When Y-doped polar orthorhombic HfO2 (Pca2₁) with Y on 6.25% of cation sites and charge-compensating vacancies on 1.56% of O sites ((111) film at +2% biaxial strain, one quasi-random Hf30Y2O63 cell, uniform polarization reversal with oxygen crossing the cation planes, through Pbcm) is calculated with r²SCAN+rVV10, the average anion displacement relative to the cations is 0.754 Å and the path-averaged dynamical charge of the anion is -2.03 e.